Computed values

V3Mo7 [C2/m] by r2SCAN meta-GGA → interband ε2 (0.5 eV) 54, interband ε2 (0.75 eV) 38, interband ε2 (1 eV) 40, interband ε2 (1.25 eV) 39, interband ε2 (1.5 eV) 35, interband ε2 (2 eV) 28
HfNiIrGa [F4̄3m] by r2SCAN meta-GGA → interband ε2 (3 eV) 16, interband ε2 (5 eV) 16
GdCu₂Zn₃ [P6/mmm] by r2SCAN meta-GGA → interband ε2 (3 eV) 7.3, interband ε2 (5 eV) 7.8
LaCu₂Al₃ [Cmcm] by r2SCAN meta-GGA → interband ε2 (3 eV) 18, interband ε2 (5 eV) 8.4